{"formula": "Ag (metallic silver)", "sg": "Fm-3m, cubic", "case": "O_i, 1 bar O2 atmosphere, in the absence of compound formation", "xc": "PBEsol on rescaled r²SCAN geometries", "remark": "the same calculation in r2SCAN missed its lab check on heats of solution", "log10 of the equilibrium concentration of dissolved O in atoms per host atom at 100 °C": -8.2, "log10 of the equilibrium concentration of dissolved O in atoms per host atom at 400 °C": -6.5, "log10 of the equilibrium concentration of dissolved O in atoms per host atom at 800 °C": -5.6}
{"formula": "hydrogenated amorphous silicon carbonitride (a-SiCN:H, 39 at.% H, Si36N22C28H54 cell)", "case": "reaction Si-N + H2S → Si-SH + H-N of one molecule with one Si-N bond, a single 1.75 Å bond taken as typical, Si under attack has 1 Si–N and 3 Si–C bonds, leaving N bridges 3 Si with angles of 119° and 143° to the attacked bond", "xc": "r²SCAN+rVV10", "remark": "this method missed its lab check on reaction energies; the glass is a bond-switching model", "ΔE_rxn (vs. free molecule + empty glass, negative = favourable) [eV]": 0.23}
{"formula": "the reaction RhH(PF3)2* → Rh(PF3)2* + H* on Rh(111)", "xc": "r²SCAN+rVV10//rev-vdW-DF2", "remark": "this method puts whole depositions too far uphill; a bond is so stretched that an adsorbate may be little more than its pieces; a ligand is bound by another atom than usual; the slab's lower magnetic state isn't used", "ΔE of reaction with adsorbates at infinite separation [eV]": 0.16}
{"formula": "one Ir adatom on defective free-standing monolayer 1T-PtSe2 (one Pt vacancy)", "xc": "r²SCAN+rVV10", "remark": "this method missed its lab check; the highest hop lies on one face, not in the crossing", "transition-state energy for penetration relative to the free atom [eV]": -5.75, "relative energy of the pass-through transition state (zero: Ir atom in its bulk) [eV]": 1.83, "transition-state energy for passing through the sheet, relative to an adatom on the pristine sheet [eV]": -1.92}
{"formula": "SiH(CH3)3 adsorbed on the Cu(111) surface", "xc": "optB88-vdW//rev-vdW-DF2", "remark": "the same calculation in rev-vdW-DF2 missed its lab check", "adsorbate binding energy (negative = attractive) [eV]": -0.63, "formation energy E_f with respect to gaseous CH4, SiH4 and H2 [eV]": 0.05}
{"formula": "(111) surface of TiN with a full oxygen overlayer where the next nitrogen layer would lie and hydrogen on every third oxygen atom", "case": "surface Ti atom (bonded to 3 O, and to 2 O of the adsorbate; 0.9 Å above the adsorbate-free surface's top heavy atom) beside reacted H2O2 (split into 2 × OH (on Ti)), surface coverage 1.08 nm⁻²", "xc": "r²SCAN+rVV10", "remark": "an idealized termination; other products may be lower", "Ti-O bond length (min) [Å]": 1.84, "largest bonded Ti–O distance [Å]": 2.27, "shortest Ti–O_ads bond distance [Å]": 1.87, "d_max(Ti–O_ads) [Å]": 1.89}
{"formula": "the gas-phase dissociative ionization e⁻ + HCOOMe → CH3OCO + H⁺ + 2 e⁻", "case": "parent molecule: methyl formate", "xc": "CCSD(T)//ωB97X-D3(BJ)", "Eth (thermochemical, 0 K) [eV]": 17.82}
{"formula": "amorphous In-Ga-Zn oxide (In:Ga:Zn = 1:1:4)", "case": "Ga atom (neighbours O at 1.80, 1.82 and 1.84 Å; H at 1.71 Å; nearest metal Zn at 2.89 Å; 1.71 Å from the defect) at an O vacancy holding one H (charge +1; as H on metal; the missing O was bonded to 1 Ga and 2 Zn; nearest metals Zn at 1.9 Å, Ga at 1.9 Å, Zn at 2.3 Å, Zn at 3.5 Å and In at 3.6 Å)", "xc": "LAK ΔSCF on r²SCAN geometries", "remark": "not checked against measurements; a learned potential made the glass; without the cell's charged background, about 0.2 eV higher per unit of positive charge", "Ga 2p chemical shift in binding energy, referenced to the average of all Ga sites in the defect-free film [eV]": 0.05}